DFT results

[PET-OMat-S (machine-learned potential)] MoSiC2 (P-4m2) (remark: doubtful: the cell and its end members may not have kept one structure): enthalpy of mixing ΔH_mix from the F-43m end members SiC and MoC = 293.7 meV atom⁻¹
[PBEsol] MoSi3C4 (P-43m) (remark: not the ground state; doubtful: it includes the strain energy of another functional's geometry): enthalpy of mixing ΔH_mix from the F-43m end members SiC and MoC = 307.7 meV atom⁻¹